Relaxed structures from a DFT study of In on Cd's site next to interstitial H in CdTe (F-43m)

They can include metastable forms, forms that only their symmetry keeps from distorting, and reference structures, such as a clean host or a free molecule. Many lattices were held, and may come from another functional. Learned potentials proposed many of the starting structures, and made any amorphous part.

A supercell with the defect (107 Cd, 1 H, 1 In and 108 Te atoms), relaxed in r2SCAN:
217
Lattice="0 0 19.6721 0 19.6724 0 -19.6724 0 0" pbc="T T T"
Cd -16.4 3.299 0.006
Cd -9.83 3.283 -0.001
Cd -3.291 3.29 -0.001
Cd -16.399 9.835 0.005
Cd -3.283 9.83 -0.002
Cd -9.835 16.399 0.005
Cd -3.299 16.399 0.005
In -17.008 17.008 0.613
Te -11.47 1.643 1.64
Te -4.918 1.639 1.639
Te -18.025 1.651 1.633
Te -14.746 4.923 1.639
Te -8.192 4.919 1.639
Te -1.64 4.918 1.639
Te -18.032 8.19 1.639
Te -11.469 8.192 1.634
Te -4.919 8.193 1.639
Te -14.722 11.467 1.612
Te -8.193 11.468 1.634
Te -1.643 11.47 1.64
Te -11.467 14.722 1.612
Te -4.923 14.746 1.639
H -18.033 18.035 1.638
Te -8.19 18.032 1.639
Te -1.65 18.024 1.632
Te -18.078 14.618 1.684
Te -14.618 18.078 1.685
Cd -16.392 0.004 3.285
Cd -19.668 3.279 3.273
Cd -13.117 3.279 3.283
Cd -6.556 3.278 3.278
Cd -16.39 6.556 3.281
Cd -9.832 6.557 3.277
Cd -3.278 6.557 3.278
Cd -19.669 9.83 3.275
Cd -13.104 9.831 3.27
Cd -6.557 9.832 3.277
Cd -16.318 13.05 3.309
Cd -9.831 13.104 3.27
Cd -3.28 13.116 3.282
Cd -13.049 16.318 3.309
Cd -6.557 16.389 3.281
Cd -0.005 16.39 3.285
Cd -9.829 19.669 3.275
Cd -3.279 19.667 3.273
Te -8.197 1.64 4.918
Te -1.633 1.632 4.912
Te -14.754 1.653 4.932
Te -18.032 4.918 4.919
Te -11.474 4.92 4.917
Te -4.916 4.916 4.918
Te -14.75 8.2 4.915
Te -8.196 8.196 4.92
Te -1.64 8.198 4.919
Te -18.034 11.47 4.922
Te -11.472 11.472 4.916
Te -4.92 11.473 4.918
Te -8.2 14.75 4.915
Te -14.752 14.752 4.938
Te -1.653 14.753 4.932
Te -18.026 18.025 4.932
Te -11.469 18.034 4.922
Te -4.918 18.031 4.918
Cd -13.116 0.005 6.557
Cd -6.556 0 6.555
Cd -16.392 3.292 6.57
Cd -9.837 3.281 6.558
Cd -3.273 3.272 6.55
Cd -13.114 6.561 6.557
Cd -6.556 6.556 6.556
Cd -0.001 6.557 6.556
Cd -16.393 9.829 6.561
Cd -9.836 9.835 6.56
Cd -3.281 9.837 6.559
Cd -13.104 13.104 6.566
Cd -6.561 13.113 6.558
Cd -0.004 13.116 6.558
Cd -16.4 16.399 6.58
Cd -9.829 16.392 6.561
Cd -3.292 16.392 6.57
Cd -19.668 19.667 6.559
Te -18.032 1.64 8.197
Te -11.473 1.64 8.198
Te -4.916 1.64 8.194
Te -14.751 4.928 8.207
Te -8.196 4.919 8.197
Te -1.64 4.916 8.194
Te -18.033 8.192 8.198
Te -11.476 8.198 8.2
Te -4.919 8.196 8.198
Te -14.752 11.47 8.198
Te -8.199 11.475 8.2
Te -1.639 11.473 8.199
Te -18.033 14.745 8.203
Te -11.47 14.752 8.198
Te -4.929 14.751 8.207
Te -14.745 18.033 8.202
Te -8.192 18.033 8.197
Te -1.64 18.031 8.198
Cd -16.389 0.004 9.835
Cd -9.831 0 9.834
Cd -3.278 0.001 9.835
Cd -13.113 3.28 9.837
Cd -6.555 3.279 9.833
Cd -0.001 3.278 9.834
Cd -16.388 6.57 9.848
Cd -9.835 6.559 9.837
Cd -3.279 6.556 9.834
Cd -13.113 9.836 9.844
Cd -6.559 9.835 9.837
Cd 0 9.831 9.835
Cd -16.386 13.112 9.841
Cd -9.837 13.113 9.844
Cd -3.28 13.113 9.839
Cd -13.112 16.387 9.84
Cd -6.571 16.388 9.848
Cd -0.003 16.39 9.835
Te -14.75 1.638 11.478
Te -8.195 1.642 11.474
Te -1.64 1.64 11.476
Te -18.033 4.919 11.471
Te -11.476 4.922 11.477
Te -4.919 4.919 11.475
Te -14.757 8.213 11.492
Te -8.199 8.199 11.479
Te -1.642 8.195 11.475
Te -18.028 11.467 11.471
Te -11.48 11.48 11.484
Te -4.922 11.476 11.478
Te -14.752 14.752 11.479
Te -8.213 14.757 11.492
Te -1.637 14.75 11.478
Te -18.032 18.033 11.469
Te -11.467 18.029 11.47
Te -4.92 18.033 11.471
Cd -6.557 0 13.11
Cd -16.392 3.284 13.107
Cd -9.835 3.283 13.114
Cd -3.281 3.28 13.116
Cd -13.113 6.565 13.115
Cd -6.559 6.559 13.114
Cd 0 6.556 13.11
Cd -9.84 9.839 13.119
Cd -3.283 9.835 13.114
Cd -16.387 9.863 13.141
Cd -19.665 13.104 13.108
Cd -13.116 13.116 13.132
Cd -6.566 13.113 13.116
Cd -16.398 16.399 13.112
Cd -9.863 16.387 13.141
Cd -3.284 16.393 13.107
Cd -19.669 19.67 13.107
Cd -13.103 19.666 13.107
Te -18.034 1.644 14.748
Te -14.753 4.919 14.75
Te -18.028 8.192 14.747
Te -18.005 14.721 14.743
Te -4.92 14.753 14.749
Te -14.721 18.007 14.743
Te -8.192 18.029 14.747
Te -1.644 18.034 14.747
Te -11.471 1.638 14.75
Te -4.92 1.639 14.753
Te -8.198 4.921 14.755
Te -1.639 4.919 14.753
Te -11.48 8.204 14.76
Te -4.921 8.198 14.755
Te -14.766 11.511 14.789
Te -8.205 11.48 14.76
Te -1.638 11.472 14.75
Te -11.511 14.767 14.789
Cd -16.317 0.03 16.325
Cd -0.03 16.318 16.325
Cd -3.279 0.004 16.395
Cd -13.104 3.288 16.382
Cd -6.56 3.279 16.392
Cd -0.004 3.279 16.395
Cd -16.387 6.562 16.391
Cd -9.837 6.565 16.392
Cd -3.279 6.56 16.392
Cd -19.665 9.83 16.382
Cd -6.565 9.837 16.392
Cd -13.117 9.854 16.395
Cd -9.855 13.117 16.395
Cd -3.288 13.105 16.382
Cd -6.563 16.387 16.391
Cd -9.83 19.665 16.382
Cd -16.308 13.211 16.488
Cd -13.211 16.309 16.488
Te -18.076 18.077 17.894
Te -8.2 1.637 18.029
Te -14.752 1.657 18.03
Te -1.652 1.651 18.033
Te -18.032 4.923 18.025
Te -11.471 4.919 18.032
Te -4.927 4.927 18.03
Te -14.753 8.2 18.031
Te -8.213 8.213 18.036
Te -1.636 8.2 18.029
Te -18.005 11.466 18
Te -11.511 11.511 18.045
Te -4.919 11.471 18.031
Te -8.201 14.753 18.031
Te -1.657 14.752 18.03
Te -11.466 18.006 18
Te -4.923 18.032 18.025
Te -14.948 14.948 18.225
Cd -13.049 0.029 19.596
Cd -0.029 13.049 19.595
Cd -13.212 13.212 19.586
Cd -6.556 0.003 19.668
Cd -0.003 0.003 19.669
Cd -13.113 6.562 19.664
Cd -6.57 6.57 19.666
Cd -0.003 6.556 19.667
Cd -9.864 9.863 19.664
Cd -6.563 13.113 19.664
